## Sc2C3N6 (#12)
r2SCAN results
E_f: -0.8 eV atom⁻¹

## C8H10Br2 (C2/c)
r2SCAN+rVV10 results
E_f: 0.0 eV atom⁻¹

## Mg3IrZn8 (R3m)
r2SCAN results
G-modulus: 60.2 GPa
Young's modulus: 150 GPa
ν: 0.25
D_calc: 7.30 g/cc
B: 98.9 GPa
A^U: 0.07

## In2ZnTe2Se2 (#5)
r2SCAN+rVV10 results
incompressibility: 34 GPa

## ZrHSeCl (#160)
r2SCAN+rVV10 results
bulk/shear modulus ratio: 1.62
longitudinal wave velocity: 4.07 km s⁻¹
transverse sound velocity: 2.37 km s⁻¹
average sound speed v_avg: 2.63 km s⁻¹
Debye temp.: 299 K
κ_min: 0.71 W m⁻¹ K⁻¹

## AmFrSe4 (#125)
r2SCAN+rVV10 results
calculated VBM–CBM gap: 0.0 eV

## CaPd2InGa (P4/nmm)
r2SCAN results
elastic constant C11: 101 GPa
elastic constant C12: 67.3 GPa
elastic constant C13: 87.0 GPa
elastic constant C33: 115 GPa
elastic constant C44: 21.3 GPa
elastic constant C66: 16.0 GPa

## PdMgLiSb (#216)
r2SCAN results
unscreened plasma energy of the conduction electrons: 2.23 eV
lowest plasmon energy: 15.27 eV
solar absorptance of an opaque sample: 56 %
fraction of daylight transmitted by a 10-nm-thick film: 24 %
average interband ε₂ between 800 and 2500 nm: 10

## Mg2Ni2Ge3 (C2/m)
r2SCAN results
elastic constant C46: 1.8 GPa

## RuAg6Cl12 (#148)
r2SCAN+rVV10 results
⟨V_Bader⟩(Ag): 18.7 Å3
⟨V_Bader⟩(Ru): 12.4 Å3
⟨V_Bader⟩(Cl): 25.3 Å3

## U3O10H2 (#2)
r2SCAN results
energy offset between the first and second valence bands: 0.09 eV

## NaCaPuF6 (P3)
r2SCAN+U results
occupation n_6d per Pu atom: 0.9
centroid of the occupied Pu 6d PDOS (E_VBM = 0): -6.31 eV
occupation n_5f per Pu atom: 5.1
centroid of the occupied Pu 5f PDOS (E_VBM = 0): -0.69 eV
occupation n_2p per F atom: 5.6
centroid of the occupied F 2p PDOS (E_VBM = 0): -5.40 eV

## Pt6MgGe (#123)
r2SCAN results
G-modulus: 78.0 GPa
Young's modulus: 209 GPa
ν: 0.34
D_calc: 17.4 g/cc
B: 220 GPa
A^U: 0.27

## Ni4La2Ge3Sb (#115)
r2SCAN results
PDOS(E_F) of lanthanum 5d orbitals per eV per atom of La: 0.67
PDOS(E_F) of lanthanum 4f orbitals per eV per atom of La: 0.093
PDOS(E_F) of nickel 3d orbitals per eV per atom of Ni: 0.60
PDOS(E_F) of germanium 4s orbitals per eV per atom of Ge: 0.046
PDOS(E_F) of germanium 4p orbitals per eV per atom of Ge: 0.40
PDOS(E_F) of antimony 5s orbitals per eV per atom of Sb: 0.047

## CdCs4Cl6 (#167)
HSE06 results
calculated VBM–CBM gap: 5.5 eV

## C9H13NO3S2 (#31)
r2SCAN+rVV10 results
mean Bader effective charge Q_B of C: 0.07 e
mean Bader effective charge Q_B of H: 0.10 e
mean Bader effective charge Q_B of O: -1.39 e
mean Bader effective charge Q_B of N: -1.05 e
mean Bader effective charge Q_B of S: 1.66 e

## Ca2GeSi2 (#12)
r2SCAN results
resistivity–mean free path product along the worst axis: 73.0 ×10⁻¹⁶ Ω m²

## AuRhNb2 (#123)
r2SCAN results
C_abs/V of a small sphere in water (400–700 nm): 13 μm²/μm³
C_abs/V of a small sphere in water (700–1350 nm): 3.6 μm²/μm³

## Ga2Co3Ti2 (#166)
r2SCAN results
occupation n_3d per Ti atom: 2.9
centroid of the occupied Ti 3d PDOS (E_F = 0): -2.35 eV
occupation n_3d per Co atom: 7.9
centroid of the occupied Co 3d PDOS (E_F = 0): -2.05 eV
occupation n_4s per Ga atom: 1.1
centroid of the occupied Ga 4s PDOS (E_F = 0): -7.18 eV

## Ti5YSr4O15 (#12)
r2SCAN+U results
mean Bader effective charge Q_B of Sr: 1.63 e
mean Bader effective charge Q_B of Y: 2.29 e
mean Bader effective charge Q_B of Ti: 2.32 e
mean Bader effective charge Q_B of O: -1.36 e

## CrYO4 (#98)
r2SCAN+U results
average electron effective mass: 4.20 mₑ

## Ir4Sn3Ge (Pm)
r2SCAN results
spectral width of the hyperbolic regime: 0.00 eV
average interband ε₂ between 800 and 2500 nm: 23

## Ni2SrCs3F9 (#164)
HSE06 results
calculated VBM–CBM gap: 6.4 eV

## Sr2Pd3AgGe4 (P-4m2)
r2SCAN results
ω_p: 4.92 eV
Fermi velocity v_F (rms): 6.47 ×10⁵ m/s
product of resistivity and mean free path: 13.7 ×10⁻¹⁶ Ω m²
min. plasma freq.: 3.46 eV
largest principal plasma frequency: 5.51 eV
resistivity scaling figure of merit ρλ for the best axis: 10.7 ×10⁻¹⁶ Ω m²

## NbPd14Zn (P4/mmm)
r2SCAN results
real relative permittivity (n² − k²) at 633 nm: -16
Im(ε) at 633 nm: 27

## CsK2BSe3 (Pmmn)
r2SCAN+rVV10 results
average electron effective mass: 0.45 mₑ

## Ti4SiAsN2 (#187)
r2SCAN results
resistivity–mean free path product along the worst axis: 25.8 ×10⁻¹⁶ Ω m²

## CuGdAs2 (#129)
r2SCAN results
⟨V_Bader⟩(Gd): 17.0 Å3
⟨V_Bader⟩(Cu): 12.9 Å3
⟨V_Bader⟩(As): 23.1 Å3

## Ru2FeTa3 (#65)
r2SCAN results
net spin moment: 0.3 Bohr magnetons per atom

## Ni2RhPt9 (P4/mmm)
r2SCAN results
E_f: -0.1 eV atom⁻¹

## Ti2Sc2Ge2N (#139)
r2SCAN results
remark: metallic, and in good metals electrons carry most of the heat
bulk/shear modulus ratio: 1.83
longitudinal wave velocity: 6.58 km s⁻¹
transverse sound velocity: 3.70 km s⁻¹
average sound speed v_avg: 4.12 km s⁻¹
Debye temp.: 482 K
κ_min: 1.2 W m⁻¹ K⁻¹

## NpCaRb2O6 (#225)
r2SCAN results
DOS at the Fermi level: 0.91 per eV per atom